Calculated properties

Calculations on Sr₃CaGe₂S₈ [C2] with r2SCAN0 (remark: doubtful: it includes the strain energy of another functional's geometry) yield an E_mix (ref. Ca₂GeS₄ and Sr₂GeS₄, both Fddd) of 2.727 meV per atom.